5-layer MoSe2 stack with stacking sequence AbA CaC BcB CaC AbA from bottom to top, sites lettered from the bottom, anions in capitals | HSE06 on r2SCAN+rVV10 geometries (remark: not checked against measurements) | valence-band maximum (VBM) at Γ vs. vacuum above the slab -5.480 eV | layer 1 contribution to the VBM (layers counted from the bottom) 8 % | layer 2 contribution to the VBM (layers counted from the bottom) 27 % | layer 3 contribution to the VBM (layers counted from the bottom) 31 % | layer 4 contribution to the VBM (layers counted from the bottom) 27 % | layer 5 contribution to the VBM (layers counted from the bottom) 8 %
ZrS2-supported ZrSSe layer (Se-Zr-S bottom to top) in AbC AbC registry, sites lettered from the bottom, anions in capitals, strained to a common lattice | HSE06 on r2SCAN+rVV10 geometries (remark: not checked against measurements) | valence-band maximum (VBM) at Γ vs. vacuum above the slab -6.386 eV | layer 1 contribution to the VBM (layers counted from the bottom) 0.00 % | layer 2 contribution to the VBM (layers counted from the bottom) 100 % | vacuum-aligned CBM at M (top-side vacuum reference) -5.056 eV | proportion of the conduction-band-edge state localised in layer 1 from the bottom 62 % | proportion of the conduction-band-edge state localised in layer 2 from the bottom 38 %
bilayer of GaSe-type Ga2SSe (S-Ga-Ga-Se from the bottom) on GaS in AbbA BaaB stacking, sites lettered from the bottom, anions in capitals, strained to a common lattice | DFT-LDA (remark: not checked against measurements) | VBM relative to the vacuum level above -5.819 eV | CBM energy referenced to the top-surface vacuum level -3.920 eV
a bilayer of H-MoSTe (Te-Mo-S from the bottom) on H-MoSTe (S-Mo-Te from the bottom) in AbA BcB stacking, sites lettered from the bottom, anions in capitals | DFT-LDA (remark: not checked against measurements) | VBM relative to the vacuum level above -6.129 eV | CBM energy referenced to the top-surface vacuum level -5.178 eV
parallel bilayer of ZnBr2 in the CdI2 structure on ZrS2, stacking AbC–AbC, sites lettered from the bottom, anions in capitals, strained to a common lattice | HSE06 on r2SCAN+rVV10 geometries (remark: not checked against measurements) | valence-band maximum (VBM) at Γ vs. vacuum above the slab -7.094 eV | layer 1 contribution to the VBM (layers counted from the bottom) 100 % | layer 2 contribution to the VBM (layers counted from the bottom) 0.00 % | vacuum-aligned CBM at M (top-side vacuum reference) -5.013 eV | proportion of the conduction-band-edge state localised in layer 1 from the bottom 100 % | proportion of the conduction-band-edge state localised in layer 2 from the bottom 0.00 %
a 6-layer stack of WS2 in AbA BcB AbA BcB CaC BcB stacking, sites lettered from the bottom, anions in capitals | rev-vdW-DF2 with spin-orbit coupling (remark: not checked against measurements) | valence-band maximum (VBM) at Γ vs. vacuum above the slab -5.336 eV | layer 1 contribution to the VBM (layers counted from the bottom) 1 % | layer 2 contribution to the VBM (layers counted from the bottom) 7 % | layer 3 contribution to the VBM (layers counted from the bottom) 16 % | layer 4 contribution to the VBM (layers counted from the bottom) 33 % | layer 5 contribution to the VBM (layers counted from the bottom) 35 %
single-layer WSe2 stacked on polar single-layer CuBiP2Se6, 2×2 on 1×1 cells, the polar layer strained to fit, the polar layer's dipole away from WSe2, which lies on its side without the Cu | HSE06 on r2SCAN+rVV10 geometries (remark: not checked against measurements) | valence band maximum relative to the vacuum above, at K in the supercell's folded zone -5.488 eV | layer 1 contribution to the VBM (layers counted from the bottom) 0.00 % | layer 2 contribution to the VBM (layers counted from the bottom) 100 % | energy of the conduction band bottom at the supercell zone center relative to the top-side vacuum -4.136 eV | proportion of the conduction-band-edge state localised in layer 1 from the bottom 99 % | proportion of the conduction-band-edge state localised in layer 2 from the bottom 1 %
a parallel bilayer of GaSe in AbbA BccB stacking, at -4% biaxial strain, sites lettered from the bottom, anions in capitals | rev-vdW-DF2 with spin-orbit coupling (remark: not checked against measurements) | valence-band maximum (VBM) at Γ vs. vacuum above the slab -5.797 eV | layer 1 contribution to the VBM (layers counted from the bottom) 31 % | layer 2 contribution to the VBM (layers counted from the bottom) 69 % | vacuum-aligned CBM at M (top-side vacuum reference) -3.875 eV | proportion of the conduction-band-edge state localised in layer 1 from the bottom 56 % | proportion of the conduction-band-edge state localised in layer 2 from the bottom 44 %